cinnabar-type HgSe (P3_221), +1% biaxial strain in the (0001) plane by PBE0@PBE → calculated lowest direct band-gap energy E_dir 1.792 eV [measured: unstrained HgSe (F-43m): band gap 0.0 eV (zero-gap material)]
TiNbSi2 (Pmmm) by GGA-PBE → B0 147 GPa
TiZrBa2O6 (P4/mmm) by HSEsol → calculated lowest direct band-gap energy E_dir 3.830 eV
double perovskite AlSr2SbO6 by GGA-PBE → theoretical density 5.746 g/cm³, mean NN distance 2.109 angstrom, lattice parameter a 7.859 angstrom, average of the 6 shortest interatomic distances from the Sb site 1.996 angstrom